harmonic transition-state theory on RPBE//rev-vdW-DF2 gives the dissociation of adsorbed SiH(CH₃)₃ into adsorbed Si(CH₃)₃ and H on Ir(111) (remark: the path may rise further; it probably has a faster way to split; only an estimate, as no saddle converged; the reactant is unbound in this method, so this means little) a log10 of the forward rate constant in s⁻¹ at 200 °C of 11.1, a log10 of the forward rate constant in s⁻¹ at 300 °C of 11.3 and a log10 of the forward rate constant in s⁻¹ at 400 °C of 11.5.

HSE06 + Boltzmann transport with a constant mean free path predicts that BaPd [Cmcm] (r2SCAN-optimized geometry with lattice parameters a < c < b) (remark: the same calculation in r2SCAN missed its lab check; this method found a gap on its coarse mesh, which may be false; the mean Hall coefficient's sign depends on the scattering that is assumed; so anisotropic that a polycrystal's value can lie far from the mean) has an ordinary low-field Hall coefficient RH for B ∥ a at 295 K (negative for electrons) of 11.9 ×10⁻¹⁰ m³/C, a weak-field ordinary Hall coefficient at 295 K with the magnetic field along the b axis of 66.7 ×10⁻¹⁰ m³/C, a normal Hall coefficient at 295 K in a weak magnetic field parallel to c (negative for n-type conduction) of -124 ×10⁻¹⁰ m³/C and a low-field ordinary Hall constant at 295 K, averaged over field directions (positive if hole-like) of -15.1 ×10⁻¹⁰ m³/C.

r2SCAN gives an O atom (bonded to 2 In and 1 Ga; 2.60 Å from the defect) at an O vacancy (charge +2; the missing O was bonded to 2 In, 1 Ga and 1 Zn; nearest metals Ga at 2.3 Å, In at 2.3 Å, In at 2.5 Å, Zn at 2.7 Å and In at 3.6 Å) in amorphous In-Ga-Zn-O (In:Ga:Zn = 4:1:1) (remark: not checked against measurements; a learned potential made the glass; includes a lasting rearrangement of the glass; without the cell's charged background, about 0.2 eV higher per unit of positive charge; with the core hole its sign may differ) an initial-state O 1s core-level shift (CLS) from the mean O binding energy in the defect-free film of -0.32 eV and a defect-induced initial-state shift in the O 1s binding energy of the same atom of 0.10 eV.

r2SCAN gives Pd migration along the Σ5 (310)[001] symmetric tilt grain boundary in fcc Au (remark: this method missed its lab check; may depend on the cell's width) a ΔE of the Pd interstitial or interstitialcy vs. the most stable Pd configuration there of 0.72 eV.

PBEsol on HSE06 geometries gives fluorine at the oxygen position next to a hydrogen interstitial defect (F_{O}–Hᵢ) in quartz (SiO₂) [P3₂21] (charge -1, spin 1/2, about C1 symmetry, nucleus: H with 2 Si at 1.63 to 1.82 Å, part of the defect, 1.82 Å from the atom with the most spin) (remark: this charge is never the stable one) an isotropic component of the ¹H hyperfine tensor of 373 MHz, an electron–nuclear dipolar coupling A_dip of ¹H (A∥ = A_iso + 2A_dip) of 2.70 MHz and an integrated spin magnetization in the atom's Voronoi volume of 0.237 electrons.

r2SCAN-D4/SMD//B3LYP-D4 gives the aqueous oxidation of the Si-C bond of SiF3-CH3 (a cluster model of a low-k organosilicate) by HO2⁻ (microsolvated by 3 additional H2O, c(etchant) = 1 mol/L, oxidation in multiple steps) (remark: this method missed its lab check; B3LYP-D4 and ωB97M-V disagree, so the saddle may be misplaced) a Gibbs energy of activation at 25 °C taken as the largest increase from the reactants or any preceding minimum on or off the reaction path of 63.6 kJ/mol and a common logarithm of the transition-state theory (TST) rate per bond per second in 1 molar etchant at 25 °C of 1.7.

transition-state theory on r2SCAN+rVV10 predicts that the reaction AlMe2(OiPr) → AlMe(OiPr)* + Me* (AlMe2(OiPr) = isopropoxodimethylaluminium) on clean (0001) surface of ruthenium (1.01 nm² slab cell, gas phase at 10 Pa) (remark: this method missed its lab check on sticking probabilities; an upper limit; no saddle was found) has a log10 of the reaction probability at 250 °C of 0.0.

transition-state theory with Eckart tunneling on PW6B95-D3(BJ)//ωB97X-D3(BJ) predicts that the gas-phase reaction Hf(CH3O)(MeCp)2(CH3) + SiH3OH → Hf(OSiH3)(MeCp)2(CH3) + CH3OH (second reactant: a molecular model of a lone silanol, in its smallest model; surface modeled: silica) (remark: not checked against measurements; overstated, as the saddle lies below the reactants) has a log10 rate constant (cm3 molecule-1 s-1, 100 °C, high-P limit) of -15.2, a log10 rate constant (cm3 molecule-1 s-1, 200 °C, high-P limit) of -15.4, a log10 rate constant (cm3 molecule-1 s-1, 300 °C, high-P limit) of -15.5 and a log10 rate constant (cm3 molecule-1 s-1, 400 °C, high-P limit) of -15.6.

ωB97X-D3(BJ) gives gaseous Zr(OH)4 (name: tetrahydroxozirconium) a Hirshfeld atomic charge of Zr of 0.88 e and a sum of the O and H Hirshfeld charges in each hydroxo ligand of -0.22 e.

binary-encounter-Bethe (BEB) theory on Hartree-Fock orbitals with an ωB97M-V threshold gives gaseous SnMe2(OMe)2 (name: dimethoxodimethyltin) (remark: not checked against measurements) an electron-impact TICS at 10 eV of 0.0618 Å², an electron-impact TICS at 12 eV of 0.434 Å², an electron-impact TICS at 15 eV of 1.75 Å², an electron-impact TICS at 20 eV of 5.47 Å², an electron-impact TICS at 30 eV of 11.3 Å² and an electron-impact TICS at 50 eV of 16.4 Å².

PBEsol ΔSCF on HSE06 geometries gives a Hf atom (bonded to 6 O at 2.06 to 2.29 Å; 0.0 Å from the defect's centre; 2.0 Å into the amorphous HfO2 from the interface) at a regular Hf atom (as a self-trapping site) (charge -1; spin moment 1 μB; 2.0 Å into the amorphous HfO2 from the interface) in a stack of all-amorphous HfO₂-on-SiO₂ stack (remark: atoms' shifts narrowly missed their lab check; one small model of the interface; includes a wider rearrangement of the stack; the frozen core made Hf's shifts 21% too large in test molecules) a Hf 4f initial-state shift with respect to the average binding energy in the interior of the amorphous HfO₂ without the defect of -0.37 eV and a Hf 4f CLS, screening part (ref. mean line inside defect-free a-HfO₂) of -0.36 eV.

ωB97M-V//r2SCAN+rVV10 gives the reaction Zr* + 4 F* + TMEDA(g) → ZrF4(TMEDA)(g) (TMEDA = tetramethylethylenediamine) at the added Zr atom (originally bonded to 6 F) on β-ZrF₄(100) with one extra ZrF₄ unit (1.54 nm² surface cell) (remark: not checked against measurements) a ΔE_rxn per atom removed (overall reaction) of -0.03 eV.

ωB97M-V//ωB97X-D3(BJ) predicts that gaseous NbF4(NCO) (name: tetrafluoro(isocyanato)niobium) has a niobium 4d content of the orbital containing the added electron in the relaxed negative ion of 68 %, a fluorine 2p content of the orbital containing the added electron in the relaxed negative ion of 15 %, a fraction of the relaxed anion's excess-electron orbital outside the occupied free-atom shells of 8 % and a root-mean-square orbital radius r_rms of the excess electron (relaxed anion) of 1.6 angstrom.

harmonic transition-state theory on optB88-vdW//rev-vdW-DF2 predicts that the surface reaction Al(CH₃CH(CH₂)CH₃)2(ads) + Ti(CH₃)Cl₃(ads) → Al(CH₃CH(CH₂)CH₃)2Cl(ads) + Ti(CH₃)Cl₂(ads) on Al-terminated γ-TiAl(110) (remark: the same calculation in rev-vdW-DF2 missed its lab check on barriers; only an estimate, as no saddle converged) has a lg(kf/s⁻¹) at 200 °C, site-normalised, unit coverages of 8.3, a lg(kf/s⁻¹) at 300 °C, site-normalised, unit coverages of 9.2, a lg(kf/s⁻¹) at 400 °C, site-normalised, unit coverages of 9.8 and a log10 of the reverse rate coefficient in s⁻¹ per surface site at 300 °C, for unit coverages of the reacting species of 11.6.

transition-state theory on r2SCAN+rVV10 predicts that tetrakis(ethylmethylamido)hafnium adsorbed on a full inhibitor layer of bis(dimethylamino)dimethylsilane (bound by SiMe2(NMe2)2 → SiC4H12N* + C2H6N*; 1.3 per nm²) on clean (110) surface of tungsten (1.48 nm² slab cell, gas phase at 10 Pa) (remark: not checked against measurements; with estimated vibrations) has a log₁₀ of the equilibrium fractional surface coverage of the undissociated molecule at 250 °C, reactions excluded of -9.3.

r2SCAN with a full core hole predicts that an O atom (neighbours Ga at 1.80 Å (which has 4 O), Ga at 1.92 Å (5 O), In at 2.05 Å (6 O); 3.41 Å from the defect) at an O vacancy (charge +2; the missing O was bonded to 2 Ga and 1 Zn; nearest metals Ga at 2.3 Å, Zn at 2.6 Å, Ga at 3.0 Å, Ga at 3.4 Å and Zn at 3.4 Å) in amorphous InGaZnO₄ (broadening = 1 eV, energy calibrated to expt. ZnO peak) (remark: such values missed their lab check; a learned potential made the glass) has a X-ray absorption onset E_onset at the O K edge (0.25 Mb criterion) of 532.35 eV, a center of gravity of the O K-edge absorption from 528 to 548 eV of 539.05 eV, a location of the 1st of 2 maxima in the O K-edge absorption cross-section of 534.7 eV and an O K-edge absorption peak energy (2nd of 2 peaks) of 539.3 eV.